{"formula": "cubic perovskite rubidium cadmium fluoride", "xc": "DFT-r2SCAN", "average QTAIM atomic volume of Rb [Å3]": 25.6, "average QTAIM atomic volume of Cd [Å3]": 13.7, "average QTAIM atomic volume of F [Å3]": 15.6}
{"formula": "PtLaBa2", "sg": "Amm2", "xc": "r2SCAN+rVV10", "closest La–Pt contact distance [Å]": 2.96, "closest Ba–Pt contact distance [Å]": 3.29}
{"formula": "ZrMgS3", "sg": "P2_1/m", "xc": "DFT-r2SCAN", "46 component of the elastic stiffness tensor in Voigt notation [GPa]": -1.4}
{"formula": "TiTl2RbCl6", "sg": "P-1", "xc": "r2SCAN+U+rVV10", "average electron effective mass [m0]": 5.30}